formula & symmetry & system & method & remark & result \\
\hline
an O vacancy with added 2 H near the interface of amorphous Al2O3 on amorphous InGaZnO4 & - & 6.4 Å into the amorphous InGaZnO4 from interface 1 & DFT-r2SCAN & one site in one model; the defect moves or rebonds away from this site; a lower structure may be missing; the passivant doesn't stay bonded at the defect; its depth differs with its charge; not checked against measurements & total energy gain from adding 2 free H atoms, with the Fermi level at the top of the valence band of amorphous InGaZnO$_{4}$ 8.22 eV; binding energy of 2 H relative to free atoms (positive = bound), with the Fermi level at midgap of amorphous InGaZnO$_{4}$ 6.71 eV; total energy gain from adding 2 free H atoms, with the Fermi level at the bottom of the conduction band of amorphous InGaZnO$_{4}$ 5.20 eV \\
Si–N bond-breaking reaction between OH⁻ and a cluster mimicking silicon nitride (Si(OH)$_{3}$-NH$_{2}$) under aqueous conditions & - & 4 further explicit waters, etchant at 1 mol/L, an alternative to the lowest path found, associative path & ωB97M-V/C-PCM//B3LYP-D4 & this method missed its lab check; ωB97M-V's Si-N barriers are far below those from measured etch rates & ΔG‡(25 °C, largest rise from reactants or any earlier minimum) 58.8 kJ/mol \\
gas-phase reaction HMe-amd → CH3NC(CH3)NH + CH3 & - & HMe-amd: N,N'-dimethylacetamidine & a collision-limit estimate on ωB97M-V//PBE0-D3(BJ) with Lindemann falloff & not checked against measurements & log10 of the upper limit to the rate constant in s⁻¹ at 300 °C in 100 Pa of N$_{2}$ -11.7 \\
gas-phase reaction CF3CHO → CF3CO + H & - & - & ωB97M(2)//PBE0-D3(BJ) & not checked against measurements & molar reaction enthalpy at 298 K 384.6 kJ/mol \\
gaseous trifluoroacetylacetone (enol) (Htfac) & - & F atom (bonded to C; one of 3 alike), isolated molecule & HSE06 ΔSCF on r2SCAN+rVV10 geometries & - & F 1s binding energy (referenced to the vacuum level, calibrated to one measured line) 693.98 eV; F 1s binding energy minus that of F bonded to H in gaseous HF -0.33 eV \\
WO2Cl adsorbed on Si-terminated tetragonal WSi2(112) & - & - & detailed balance with unit sticking on rev-vdW-DF2 & this method missed its lab check on binding energies & log10(k$_{des}$/s⁻¹) at 200 °C -31.3; log10(k$_{des}$/s⁻¹) at 300 °C -22.6; log10(k$_{des}$/s⁻¹) at 400 °C -16.5 \\
monoclinic zirconia & - & platinum in an interstitial position ($\mathrm{Pt_{i}}$) & DFT-r2SCAN & this charge state isn't settled & Bader charge on Pt for defect charge state q = +4 1.25 e \\
iridium & Fm-3m & isolated 1.16 nm thick (100) slab, 6 atomic layers, with 6.7 Cl atoms/nm² adsorbed in an ordered layer on the top face, 300 K, current along [011] & PBEsol + non-self-consistent spin-orbit coupling on rescaled r2SCAN geometries & not checked against measurements & ballistic-limit G/W 16.2 G₀/nm; ballistic Landauer conductance per cross-sectional area G/A 1.09 ×10¹⁵ S/m²; ballistic conductance per area normalized to the bulk value 0.564; fraction of bulk conductivity at the same constant scattering time 0.368; ballistic conductance relative to the clean film along the same crystal direction 0.750 \\
α-cristobalite SiO2(101) with 4.9 single silanols per nm² & - & etch step (*CH2)(*O)2SiF + H2O(g) → (*CH2)(*O)SiF(OH) + *OH (H2O breaking the Si-O back bond; CH2 in place of one of the site's O neighbours), 1.63 nm² cell & r2SCAN+rVV10 & - & ZPE correction to the activation energy from the adsorbed state -0.04 eV; ZPE correction to the transition-state energy relative to the separated reactants 0.06 eV; vibrational zero-point correction to ΔE$_{ads}$ of the unreacted molecule 0.09 eV; ZPE correction to the reaction energy (separated reactants → product) 0.11 eV \\
zincblende Ge$_{0.5}$Si$_{0.5}$ & F-43m & lead incorporated on the germanium sublattice ($\mathrm{Pb_{Ge}}$) & DFT-HSE06 & - & only stable charge state 0.00 e \\
reaction [Fe(H$_{2}$O)$_{6}$]²⁺ + H$_{3}$SiO$_{4}$⁻ ⇌ [Fe(H$_{3}$SiO$_{4}$)(H$_{2}$O)$_{5}$]⁺ + H$_{2}$O in aqueous solution & - & ligand, in any protonation state: silicate & PBE0-D3(BJ)/SMD//B3LYP-D4 with no outer waters & the same calculation in ωB97M-V/SMD missed its lab check; the method's mean absolute error on like measurements is 8.8 log units & log10 K$_{assoc}$ at T = 25 °C 11.2 \\
the reaction Al(Cp)* → Al* + (Cp)* on Al-terminated θ-CuAl2(001) precovered with 10.9 Al per nm² & - & 1.46 nm² cell & harmonic transition-state theory on RPBE//rev-vdW-DF2 & an adsorbed state may be short-lived & log10 of the reverse rate constant in s⁻¹ at 300 °C, per site at unit coverages 5.6 \\
gas-phase reaction Al(MeCp)(CH3)2 → Al(MeCp) + C2H6 & - & - & ωB97M(2)//PBE0-D3(BJ) & not checked against measurements & molar reaction enthalpy at 298 K 43.8 kJ/mol \\
wurtzite AlN with 4.17% Sc on the cation sublattice & - & stress-free, one quasi-random Al46Sc2N48 cell & r2SCAN+rVV10 & this method missed its lab check & kt² 7.8 % \\
monoclinic hafnium oxide & P2$_{1}$/c & tungsten incorporated on the hafnium sublattice ($\mathrm{W_{Hf}}$), net spin 1 μB at charge +1 and 2 μB at charge 0 & DD-r2SCAN & the host also self-traps holes; such values missed their lab check & vertical emission energy for radiative hole capture at charge state 0 2.77 eV; Franck-Condon photoionization energy for hole release from charge +1 4.82 eV \\
the reactant complex of the gas-phase reaction Si(CH3)2(N(CH3)2)2 + cyclo[NHSiH2NHSiH2] → Si(CH3)2(N(CH3)2)(cyclo[NSiH2NHSiH2]) + HN(CH3)2 & - & singlet; second reactant: a molecular model of a silazane ring of two Si; surface modeled: silicon nitride & ωB97X-D3(BJ) & - & H-N bond distance (bond that forms during the reaction) 2.35 angstrom; Mayer bond order (MBO) of the H–N bond created during the reaction 0.00 \\
clean (111) surface of bixbyite In$_{2}$O$_{3}$ & - & reaction In* + 2 Zn(CH3)2(g) → [2 Zn in In's place, with 1 CH3 adsorbed]* + In(CH3)3(g) at a top In atom (originally bonded to 5 O), 1.78 nm² cell & RPBE//r2SCAN+rVV10 & not checked against measurements; a state may be metastable & reaction energy of the conversion 0.18 eV \\
rock salt GaN with Sc on 50% of the cation sites & - & stress-free, one quasi-random Ga24Sc24N48 cell & HSE06 on r2SCAN+rVV10 geometries & the same calculation in r2SCAN+rVV10 missed its lab check & total energy relative to the wurtzite structure 192.6 meV per formula unit \\
gas-phase reaction Al(CH3)2Cp → AlCp + C2H6 & - & - & ωB97M-V//PBE0-D3(BJ) & not checked against measurements & molar reaction enthalpy at 298 K 48.2 kJ/mol \\
Si(111) with a monolayer of F (one on each outermost Si atom) & - & etch step (*Si)3SiF + H2O(g) → (*Si)2SiF(OH) + *SiH (H2O breaking the Si-Si back bond), 1.15 nm² cell & RPBE//r2SCAN+rVV10 & r2SCAN+rVV10 missed its lab check on barriers & activation barrier relative to the adsorbed reactants 1.53 eV; transition-state energy relative to the separated reactants 1.80 eV; activation energy of the reverse reaction 1.43 eV; overall reaction barrier, taken as the greatest climb from any state to one after it 1.80 eV \\
bare W(110) & - & tetrakis(dimethylamido)hafnium adsorbed on a full inhibitor layer of pyridine (bound by pyridine → C5H4N* + ½ H2; 4.7 per nm²), less one molecule per cell,, 1.48 nm² cell, gas at 10 Pa & transition-state theory on optB88-vdW//r2SCAN+rVV10 & not checked against measurements; with estimated vibrations & log10 θ$_{mol}$,eq (fractional, non-reactive) at 250 °C -6.1 \\
bare Ru(0001) & - & C atom (bonded to 3 F and C; C-F 1.33 to 1.37 Å, C-C 1.50 Å) of intact adsorbed hexafluoroacetylacetone (enol), coverage 0.99 per nm² & r2SCAN ΔSCF on r2SCAN+rVV10 geometries & its lab check passed, but had no case like this & C 1s binding energy (referenced to the Fermi level, calibrated to one measured line) 291.65 eV \\
the reaction Mo(NH)Cl3* + H* → Mo(NH)Cl2* + HCl* on Mo/N-terminated β-Mo2N(001) & - & - & harmonic transition-state theory on optB88-vdW//rev-vdW-DF2 & the same calculation in rev-vdW-DF2 missed its lab check on barriers; the program warned about an electronic state; the saddle is mainly another motion than the bond's breaking & common logarithm of the rate constant of the forward reaction in s⁻¹ per site, at 200 °C and unit coverages -14.3; common logarithm of the rate constant of the forward reaction in s⁻¹ per site, at 300 °C and unit coverages -9.2; common logarithm of the rate constant of the forward reaction in s⁻¹ per site, at 400 °C and unit coverages -5.7; log10 of the reverse rate constant in s⁻¹ at 300 °C, per site at unit coverages 7.7 \\
V_O with added H near the a-Al$_{2}$O$_{3}$/a-InGa$_{3}$Zn$_{2}$O$_{8}$ interface & - & 2.6 Å into the amorphous InGa3Zn2O8 from interface 1 & DFT-HSE06 & one site in one model; the passivant doesn't stay bonded at the defect & net spin moment of the cell at charge +2 1 Bohr magnetons; shortest bond distance from the H atom, to a neighbouring O, charge state +2 0.966 angstrom; intrinsic atomic orbital charge, H atom, q = +2 0.39 e; Hirshfeld spin moment of the Ga atom carrying the most spin, charge state +2 0.36 Bohr magnetons \\